V-substituted orthorhombic Pca2_1 HfO$_2$ (V on 12.5% of cation sites) compensated by vacancies on 3.12% of cation sites (no applied stress, random alloy modelled by one Hf$_{27}$V$_4$O$_{64}$ SQS, single-domain, axis convention: 1 the longest axis, 3 parallel to P on the fluorite-referenced branch) was studied in PBEsol (remark: not checked against measurements), where its piezoelectric coefficient e$_{33}$ equals -1.52 C m⁻², its piezoelectric coefficient e$_{31}$ equals -2.06 C m⁻², its piezoelectric coefficient e$_{32}$ equals -1.40 C m⁻², its piezoelectric coefficient e$_{15}$ equals -0.36 C m⁻² and its piezoelectric coefficient e$_{24}$ equals 0.75 C m⁻².
Within HSE06-D3(BJ)//r2SCAN+rVV10, an inhibitor layer of (3-aminopropyl)triethoxysilane (bound by APTES + H* → SiC7H18NO2* + C2H6O) on amorphous SiO$_2$ with 4.1 OH/nm² (surface cell area 1.45 nm²) (remark: r2SCAN+rVV10 missed its lab check on layers' densities and losses; one patch of a glass that a learned potential made; the slab has a lower form) is found to have a saturation coverage, until sites run out or further molecules gain over 0.6 eV less than the first of 1.4 molecules per nm².
An O atom (of a hydroxyl; neighbours Ga at 1.98 Å (which has 5 O), Ga at 2.04 Å (5 O), Zn at 2.40 Å (5 O); H at 0.963 Å; 0.96 Å from the defect) at interstitial H (charge -1; as a hydroxyl; nearest metals Ga at 2.6 Å, Ga at 2.6 Å, Zn at 3.1 Å, Zn at 3.1 Å and Zn at 3.2 Å) in non-crystalline InGaZnO$_4$ formed by cooling at 3 kelvin per picosecond was studied in HSE06 ΔSCF on r2SCAN geometries (remark: a learned potential made the glass; metals trap two of the electrons, and in HSE06 such forms are almost never as stable as charge +1; includes a lasting rearrangement of the glass; without the cell's charged background, about 0.2 eV higher per unit of positive charge), where its core-electron binding energy shift ΔCEBE of O 1s from the O mean in the defect-free film equals 1.61 eV.
CH3CHO adsorbed on Si-terminated CoSi2(111) was studied in optB88-vdW//rev-vdW-DF2 (remark: the same calculation in rev-vdW-DF2 missed its lab check), where its adsorption energy E$_{ads}$ (negative = bound) equals -1.09 eV and its formation energy E$_f$ with respect to gaseous CH$_4$, H$_2$O and H$_2$ equals 1.40 eV.
Within PBE0-D3(BJ) on r2SCAN+rVV10 geometries, the reaction B-O + H2 → B-H + H-O of one molecule with one B-O bond in BPSG with an atomic ratio B:P:Si = 3:2:14 (modeled as Si$_{28}$B$_6$P$_4$O$_{75}$) (lowest-lying among such bonds considered) (remark: barely checked against measurements; the glass is a bond-switching model; probably about 0.2 eV too low, to judge by coupled cluster on molecules; the attacked bond doesn't fully break) is found to have a relative TS energy ΔE$_{TS}$ (w.r.t. the gas-phase reactant and guest-free glass) of 0.83 eV.
Within ωB97X-D3(BJ), gaseous InHBr (name: bromohydridoindium) is found to have an In Hirshfeld charge of 0.39 e, a H Hirshfeld charge of -0.11 e, a Br Hirshfeld charge of -0.27 e, a Hirshfeld spin density on In of 0.69, a Hirshfeld spin density on H of 0.19 and a Hirshfeld spin density on Br of 0.12.
Within r2SCAN+rVV10, H-covered W(110) at a coverage of 7.1 H atoms/nm², starting from the clean surface (0.85 nm² supercell) is found to have a mean QTAIM (Bader) atomic charge of added H bonded to 3 W of -0.49 e and an average H-W distance for added H with 3 bonded W neighbors of 1.993 Å.
A surface Ru atom (bonded to 9 Ru, and to Cl of the adsorbate; level with the adsorbate-free surface's top heavy atom; one of 9 alike) beside reacted GeCl4 (split into ClGe (on Ru) and 3 × Cl (on Ru)) on pristine ruthenium (0001) substrate (surface coverage 0.99 nm⁻²) was studied in r2SCAN ΔSCF on r2SCAN+rVV10 geometries (remark: its lab check passed, but had no case like this; other products may be lower), where its BE(Ru 3d5/2) relative to the Fermi edge with single-line experimental calibration equals 279.75 eV, its Ru 3d5/2 BE shift from the substrate signal equals -0.25 eV, its initial-state contribution to the Ru 3d5/2 core-level shift relative to the substrate peak equals -0.19 eV and its final-state contribution to the Ru 3d5/2 core-level shift relative to the substrate peak equals -0.06 eV.
Within harmonic transition-state theory on RPBE//rev-vdW-DF2, the elementary step SiH$_4$* → SiH$_3$* + H* on F-covered Mo(110) with 10.7 preadsorbed F atoms per nm² (supercell area of 1.12 nm²) (remark: the layer has a lower arrangement that the search missed; the layer rearranges into a higher form than its reference, and a lower one may exist) is found to have a log10 of the probability of reaction per impinging gas molecule at 300 °C, provided the layer does not block it of 0.0.
Within PBEsol ΔSCF on r2SCAN+rVV10 geometries, an O atom (bonded to H and C, and to Ir of the surface) of intact adsorbed CF3COOH on Ir(111) with a quarter monolayer of O adsorbed at fcc hollows in a (2×2) pattern (surface coverage 0.98 nm⁻²) (remark: not checked against measurements; at best metastable, as a reacted form is lower; a bond of the surface opens) is found to have a ΔBE(O 1s) vs. O bonded to H and C in CF$_3$COOH(g), bare-surface work function added of -4.03 eV.
Within ωB97M-V//ωB97X-D3(BJ), gaseous ZnEt2(NMe3) (name: diethyl(trimethylamine)zinc) is found to have an energy change on structural relaxation of the cation after vertical ionization of -0.86 eV.
An Al$_{Si}$-Ga$_{Si}$ pair in Si (charge -1, spin 1/2, about C3v symmetry, nucleus: Si with 4 Si at 2.35 to 2.36 Å, 3.71 Å from the atom with the most spin, mean of 3 alike) was studied in PBEsol on HSE06 geometries, where its site spin magnetisation (Voronoi-cell integration) equals 0.031 electrons.
Sr$_2$LiGe$_3$ (space group Fmmm, no. 69) (r²SCAN geometry, a < b < c setting) was studied in PBEsol + Boltzmann transport with a constant mean free path (remark: not checked against measurements), where its orbital MR (B ⊥ I, Bλ = 100 T nm, three-axis average) equals 1.8 %, its orbital MR (B ⊥ I, Bλ = 1000 T nm, three-axis average) equals 49 %, its three-axis-averaged longitudinal orbital magnetoresistance at Bλ = 100 T·nm equals 0.62 % and its three-axis-averaged longitudinal orbital magnetoresistance at Bλ = 1000 T·nm equals 6.5 %.
Within ωB97M-V//r2SCAN+rVV10 with a CCSD(T) cluster correction, the reaction N-H* + SiH2I2 → N-SiH2I* + HI on amorphous Si$_3$N$_4$ surface with 4.3 NH$_2$ nm⁻² and 4.3 NH nm⁻² (surface cell area 1.16 nm²) (remark: not checked against measurements; its edge-sharing tetrahedra may be unusually reactive; one patch of a glass that a learned potential made; the adsorbed by-product has given its proton to another atom; the slab has a lower form) is found to have a ΔE, separated reactants → adsorbed products of -1.42 eV and a gaseous product desorption energy of 1.04 eV.
Within harmonic transition-state theory on optB88-vdW//rev-vdW-DF2, CHNH$_2$(ads) → CNH$_2$(ads) + H(ads) on Si-terminated C54-phase TiSi$_2$(111) (remark: the same calculation in rev-vdW-DF2 missed its lab check on barriers) is found to have a decadic logarithm of the forward rate coefficient in s⁻¹ at 200 °C of 5.7, a decadic logarithm of the forward rate coefficient in s⁻¹ at 300 °C of 7.1, a decadic logarithm of the forward rate coefficient in s⁻¹ at 400 °C of 8.1 and a log10 of the site-normalized backward rate constant in s⁻¹ at unit coverages, 300 °C of 9.1.
Within r2SCAN, Sn on In's site next to interstitial O in bixbyite In2O3 (space group Ia-3) (charge +1, on the In site with 6 O at 2.13 to 2.23 Å) is found to have a Bader charge of one In atom 4.0 Å from the defect center of 1.93 e.
Within HSE06 ΔSCF on r2SCAN+rVV10 geometries, an N atom (in C11H24HfN3; bonded to 2 C and Hf; N-C 1.44 to 1.45 Å, N-Hf 2.04 Å) of reacted HfCp(NMe2)3 (turned into C11H24HfN3 (with H from the slab, on O)) on hydroxyl-covered monoclinic ZrO$_2$($\bar{1}$11) with a bridging OH density of 4.5 × 10¹⁴ cm⁻² (surface coverage 0.75 nm⁻²) (remark: not checked against measurements; other products may be lower) is found to have a N 1s core-level shift (CLS) from the N site with 2 C and one Hf as bonded neighbors in gas-phase Hf(C5H5)(NMe2)3 of -0.24 eV.
gaseous AuCl2 (name: gold dichloride) was studied in ωB97M-V//ωB97X-D3(BJ), where its Cl 3p contribution to the orbital occupied by the extra electron at the optimized anion geometry equals 58 %, its Au 5d contribution to the orbital occupied by the extra electron at the optimized anion geometry equals 42 % and its rms radius of the added electron's orbital at the anion equilibrium geometry equals 2.1 Å.
Within PBEsol on r2SCAN+rVV10 geometries, a free-standing (110) film of 10 cation layers cut from zinc blende (F-43m) AlN (indices based on a 4.4 × 4.4 × 4.4 Å unit cell, 2×2 supercell, coverage of 3 HF per 54 Å² on each side) (remark: not checked against measurements) is found to have a surface formation energy (mean of both faces, relative to the crystal and free HF at 0 K) of -0.36 J m⁻², a formation energy from bulk wurtzite (P63mc) and free HF molecules at 0 K of -15.4 meV per cation, an energy of the crystal that it was cut from relative to the bulk wurtzite (P63mc) phase of 44.7 meV per cation and a ΔE per adsorbed HF with respect to the clean film (negative when adsorption is favored) of -3.155 eV.
The K$_{In}$ defect in ordered In$_{0.125}$Al$_{0.875}$N (space group Cm, no. 8) (ordered alloy) was studied in r2SCAN with HSE06 band edges + a polaron self-interaction correction, where its ZPL (e⁻ capture at q = -1) equals 1.86 eV, its relaxation energy for electron capture in charge state -1 equals 0.73 eV, its average phonon energy ⟨ħω⟩ for electron trapping at a defect of charge -1 equals 71 meV, its lower bound on the Huang–Rhys factor S for electron capture in charge state -1 equals 10.4, its classical barrier for electron capture by multiphonon emission at a center of charge -1 equals 0.44 eV and its full width at half maximum of the emission band at 300 K for electron capture at charge -1 equals 0.57 eV.
Within PBEsol, antipolar orthorhombic (Pbca) ZrO2 with Gd on 6.25% of the cation sites and compensating vacancies on 1.56% of the O sites (clamped to the polar phase's (001) plane at -2% biaxial strain, in its own lowest orientation, one quasi-random Zr30Gd2O63 cell) (remark: not checked against measurements) is found to have a short lattice constant of the pseudocubic cell of 4.975 Å, an intermediate-length cell edge in the pseudocubic setting of 5.157 Å and a longest pseudocubic lattice parameter of 5.274 Å.
Within r2SCAN-D4/SMD//B3LYP-D4 with no outer waters and a literature proton hydration energy, the aqueous half-reaction [MoF5(H2O)] + e⁻ ⇌ [MoF5(H2O)]⁻ (remark: the same calculation in ωB97M-V/SMD missed its lab check; the method's mean absolute error on like measurements is 0.26 V) is found to have a standard reduction potential vs. SHE of 0.52 V.
Within r2SCAN, the Σ5 (430)/(100)[001] asymmetric tilt grain boundary in fcc Cu (remark: this method missed its lab check) is found to have a grain boundary energy of 1.014 J m⁻² and an excess volume per area, ΔV/A of 0.31 Å.
the gas-phase ion-pair formation e⁻ + In(allyl)Me2 → In(allyl)Me⁺ + CH3⁻ + e⁻ was studied in B2GP-PLYP-D3(BJ)//ωB97X-D3(BJ) (remark: not checked against measurements), where its minimum energy thermochemically required for the reaction at 0 K equals 8.48 eV.